Simulation summary

F-terminated monoclinic HfO2(001) (7.6 bridging F/nm²), surface Hf atom (bonded to 4 O and 2 F, and to O of the adsorbate; 1.0 Å below the adsorbate-free surface's top heavy atom) beside intact adsorbed H2O2, adsorbed at an areal density of 0.95/nm² | PBEsol ΔSCF on r²SCAN+rVV10 geometries (remark: its lab check passed, but had no case like this; one of several forms of this termination; the surface is metastable, as it has a lower form; its calibration, in a metal, may not carry over; less sure for a transition metal in a compound) | Hf 4f7/2 BE (vs. E_vac of the adsorbate-free surface, one-point calibration to experiment) 22.35 eV